Computed values

Within hybrid DFT (HSE06), TlAgBi2SnSe2S3 [R3m] is found to have a theoretical least direct gap of 0.37 eV.
Within r2SCAN+rVV10, Bi₆CdTe₄ [P3m1, No. 156] is found to have a density of 8.32 g/cm³, a cohesive energy of 2.61 eV/atom and a states at Fermi level of 0.105 per eV per atom.
Ag₃HfPd₂ [P4/mmm, No. 123] was studied in DFT-PBEsol, where its energy of formation equals -0.37 eV per atom.
Within DFT (r2SCAN), BaMo₆O₁₂ [R3̄, No. 148] is found to have a density of 6.31 g/cm³, an energy above competing phases of 48 meV/atom and a cohesive energy of 5.84 eV/atom.
Lu₂O₉Zr₃ [P1̄, No. 2] was studied in DFT (r2SCAN), where its volume equals 12.3 Å³ per atom.
Within Boltzmann equation in PET-MAD, on a structure that the potential relaxed and DFT didn't, NaCa2YO4 [I-4m2] (temperature: 300) is found to have a share of the lattice thermal conductivity that is tunnelling between modes at 300 K by the Boltzmann equation in a learned potential of 4.04 %, a share of the heat-carrying phonons' scattering that is by four-phonon collisions at 300 K by the Boltzmann equation in a learned potential of 9.0 %, a free path beyond which half of the heat is carried at 300 K by the Boltzmann equation in a learned potential of 83.0 nm, a lattice thermal conductivity along a at 300 K by the Boltzmann equation in a learned potential of 10.53 W/(m K), a lattice thermal conductivity along b at 300 K by the Boltzmann equation in a learned potential of 10.53 W/(m K) and a lattice thermal conductivity along c at 300 K by the Boltzmann equation in a learned potential of 8.43 W/(m K).
calcium-ferrite-type CaGa₂O₄ was studied in r2SCAN, without spin-orbit coupling, where its mean electron mass equals 0.33 electron masses.
STe₅ [C2, No. 5] (temperature: 300, bands: hse06, carriers: electrons, doping: 19) was studied in AMSET without the carriers' screening of phonons (r2SCAN's bands fitted to HSE06's, with spin-orbit coupling), where its mobility of electrons at 300 K by AMSET equals 446 cm²/(V s), its mobility of electrons at 300 K by AMSET along the second-best axis equals 445 cm²/(V s), its share of polar phonons in the pure crystal's scattering of electrons at 300 K equals 75 %, its rate at which polar phonons scatter electrons in the pure crystal at 300 K equals 14.8 per ps, its mobility with 10¹⁹ electrons per cm³ at 300 K by AMSET equals 291 cm²/(V s) and its conductivity with 10¹⁹ electrons per cm³ at 300 K by AMSET equals 466 S/cm.
Within DFT (r2SCAN), Rh3Zn2Si [P-3m1] (spin-orbit: if heavy) is found to have a resistivity at 300 K of a square wire 8 nm wide in r2SCAN, with any correction for spin-orbit coupling of 19.4 μΩ cm.
The (210) surface of Ba8Zr7TiO24 [Pm-3m] was studied in DFT (r2SCAN), where its surface energy equals 1.44 J/m².
Ca₂CdTe₃ [P3̄m1, No. 164] was studied in DFT (r2SCAN), where its energy of formation equals -1.39 eV per atom.
Within r2SCAN, of the electrons alone, at long wavelengths, Li₂S₂Zn [P3m1, No. 156] is found to have a birefringence of 0.039 and a refractive index of 2.169.
BeP2 [I41/a] was studied in hybrid DFT (HSE06), where its volume equals 15.7 Å³ per atom.
ordered Na₂In₀.₅Ga₁.₅BiSb₇ [Pm, No. 6] was studied in r2SCAN+rVV10, where its shear modulus equals 14 GPa and its Young's modulus equals 36 GPa.
Within r2SCAN+rVV10, the (10-1) surface of B6O7N5H11 [P21] is found to have an ionization potential of 6.54 eV.
Pt2TiO6 [Pbcn] was studied in Boltzmann equation in r2SCAN+U, where its share of the lattice thermal conductivity that is tunnelling between modes at 300 K by the Boltzmann equation in r2SCAN+U equals 1.86 %, its ratio of the best direction's lattice thermal conductivity to the worst's at 300 K by the Boltzmann equation in r2SCAN+U equals 1.59, its lattice thermal conductivity in its worst direction at 300 K by the Boltzmann equation in r2SCAN+U equals 20.14 W/(m K), its mean width of the phonons, as a share of their frequency, at 300 K by the Boltzmann equation in r2SCAN+U equals 0.66 % and its mean lattice thermal conductivity in r2SCAN+U at 300 K equals 26.7 W/(m K).
Within r2SCAN+U, LuTaV2O6 [R3] is found to have a density of 7.80 g/cm³ and an energy above competing phases of 37 meV/atom.
AlCu₆Si [Pmm2, No. 25] was studied in DFT (r2SCAN), where its bulk modulus equals 154 GPa.
the (0001) CLiSi surface [P3̄m1, No. 164] was studied in DFT (r2SCAN), where its surface energy equals 0.25 J/m².
Within DFT (r2SCAN), N₂SeTi₃ [P6̄m2, No. 187] is found to have an energy of formation of -1.52 eV per atom.
In the lab, NaAlO2 (Pna21) shows a formation enthalpy of -1136 kJ/mol (298 K). Within DFT (r2SCAN), sodium aluminum dioxide [Pbca, No. 61] is found to have an energy of formation of -2.80 eV per atom.
Within r2SCAN+U, the (104) surface of sodium cuprate(III) [Amm2, No. 38] (remark: may be polar) is found to have a surface energy of 0.51 J/m².
Cs₂Hg₂Sb₄SnZn [P3m1, No. 156] was studied in hybrid DFT (HSE06), where its net moment equals 0.00 μB per atom.
Bi₂Li₅MgSbSr [R3m, No. 160] (temperature: 600, bands: hse06, carriers: holes, doping: 19) was studied in perturbation theory (r2SCAN), where its electronic permittivity, as AMSET was given it equals 10.3.
Within hybrid DFT (HSE06), HfS₄Sn₂ [Pbam, No. 55] (carriers: electrons) is found to have a least vertical distance from the electrons' band to the next, near its edge, in HSE06, up to 5 eV of 0.00 eV and a limited density-of-states mass of the electrons in HSE06 of 1.21 mₑ.
Bi₂MoTe₂ [R3̄m, No. 166] was studied in r2SCAN+rVV10, where its shear modulus equals 16 GPa and its Young's modulus equals 43 GPa.
In₂Ni₃Sn [P6/mmm, No. 191] was studied in DFT (r2SCAN), where its phonon-limited resistivity at 300 K along the best direction equals 4.70 μΩ cm, its ratio of the highest to the lowest resistivity by direction equals 4.08, its phonon-limited resistivity at 77 K by Ziman's formula in r2SCAN equals 1.50 μΩ cm, its rise of the phonon-limited resistivity with temperature at 300 K in r2SCAN equals 0.360 % per K, its Drude lifetime of the electrons at 300 K in r2SCAN equals 19.8 fs and its plasma energy in r2SCAN equals 5.11 eV.
Within TASK, GeMgN₄TiZn [I4̄, No. 82] is found to have a theoretical band gap of 3.58 eV.
PrBO3 [Pnma] was studied in hybrid DFT (HSE06) (remark: 4f levels left out), where its theoretical band gap equals 6.35 eV.
Within DFT (r2SCAN), Ac₂O₇Pb₂ [Fd3̄m, No. 227] is found to have a density of 9.22 g/cm³ and a cohesive energy of 5.27 eV/atom.
Within hybrid DFT (HSE06), silver gallium ditelluride [Pna2₁, No. 33] is found to have a net moment of 0.00 μB per atom.
MgO₉V₄ [P4/n, No. 85] was studied in HSE06, on the structure from r2SCAN+U, where its electronic permittivity equals 3.84.